Computed values

- bismuth tantalum sulfide Bi2Ta3S6 in P63/mcm, r2SCAN-relaxed structure: LAK v_F (Fermi-surface average) 4.62 ×10⁵ m/s
- Ca-Au-Ga compound CaAuGa in Pnma, at the r2SCAN equilibrium geometry, lattice constants ordered b < a < c: HSE06 hybrid DFT v_F (Fermi-surface average) 7.57 ×10⁵ m/s